Calculated properties

Q: What does optB88-vdW give for a 2D slab of GeBiGaSe₄?
A: The electron affinity is 5.03 eV.

Q: What does PBE give for the (1 0 0) facet of ordered Hf₀.₅Ti₀.₅O₂ (Pmn2₁) (7.8 Å film)?
A: The electron affinity is 3.44 eV.

Q: What does r2SCAN+rVV10 give for a 2D slab of HfPtS₄ (P2/m) (2 layers) (remark: doubtful: the cells may differ in a second way, such as a distortion that only some of them made, so their differences needn't come from the stated change)?
A: The electron affinity is 5.26 eV.

Q: What does rVV10 give for the (1 1 0) facet of stishovite (SiO₂) (P4₂/mnm) (8.9 Å film)?
A: The electron affinity is 4.36 eV.
In the lab, SiO2 (phase not stated) shows an electron affinity of 0.9 eV.

Task: estimate the LDA result for the (0 1 0) facet of ordered Si₀.₅Ge₀.₅ (Amm2) (13.9 Å film, hydrogen-capped).
Answer: electron affinity 3.77 eV

Task: estimate the HSE06@PBE result for the (100) surface of Li2CaGeO4 (I-42m) (12.8 Å film).
Answer: electron affinity 3.06 eV

Task: estimate the HSE06@PBE result for a 2D slab of ordered Sn₀.₅Ge₀.₅S₂ (I4₁/a) (2 layers).
Answer: electron affinity 4.28 eV

Task: estimate the revPBE+D3(BJ) result for a (010) film of MgZn2S3 (about 12 Å thick ({110} on the underlying cubic axes), with Te for the outermost S).
Answer: electron affinity 3.03 eV

Q: What does PBEsol give for the (11-20) facet of BeZn₂S₃ (P3m1) (5.5 Å film)?
A: The electron affinity is 3.90 eV.

Q: What does LDA give for the (10-10) facet of wurtzite GaP (P6₃mc) (6.7 Å film)?
A: The electron affinity is 3.98 eV.
Experimentally, GaP (F-43m) has an electron affinity of 4 eV (300 K).

Task: estimate the PBEsol+D3 result for a sheet of MgSn3O4 (Amm2) (2 layers) (remark: doubtful).
Answer: electron affinity 3.42 eV

Q: What does HSE06@PBE give for a sheet of AuBr (P42/ncm) (2 layers)?
A: The electron affinity is 3.14 eV.

Task: estimate the PBEsol result for the (11-20) facet of CuInO₂ (P3m1) (3.5 Å film).
Answer: electron affinity 4.34 eV

Q: What does HSE06 give for the (1 0 0) facet of GeSi₅ (Imm2) (7.8 Å film, hydrogen-capped) (remark: doubtful: the k-mesh, or the interpolation on it, may be too coarse)?
A: The electron affinity is 3.22 eV.

Q: What does PBE0@PBE give for a 2D slab of β-GaS (P6₃/mmc) (4 layers)?
A: The electron affinity is 3.36 eV.

Task: estimate the PBE+D4 result for the (10-10) facet of B8 MgTe (14.5 Å film).
Answer: electron affinity 4.37 eV